According to r²SCAN, Cu substituting for Au in BaYAu2 in P4/mmm (1 in 16) has an a of 3.733 Å, a unit cell dimension c of 7.717 Å, an average nearest-neighbor distance at the 5-coordinate dopant site of 2.940 Å and a lattice volume change on a per-atom basis of -0.276 %. According to r²SCAN, monoclinic BiSnCoLa$_4$ in P2$_1$/m, No. 11 has an a of 7.092 Å, a b-axis lattice constant of 7.095 Å and a unit cell dimension c of 9.597 Å. At the r²SCAN level, Bi substituting for As (site 3 of 3) in InGa7P2As6 in Cmm2 (1 in 12) shows an a of 8.077 Å, a b-axis lattice constant of 8.080 Å, a unit cell dimension c of 11.40 Å, an average nearest-neighbor distance at the 4-coordinate dopant site of 2.638 Å and a lattice volume change on a per-atom basis of 2.175 %. According to r2SCAN+D3(BJ), a bromine-on-sulfur substitution (BrS) (site 7 of 8) in trigonal Sn$_2$NbHfS$_8$ in P3m1, No. 156 (site fraction 1/24) has an a of 3.606 Å, a unit cell dimension c of 23.87 Å, an average nearest-neighbor distance at the 3-coordinate dopant site of 2.843 Å and a lattice volume change on a per-atom basis of 1.355 %.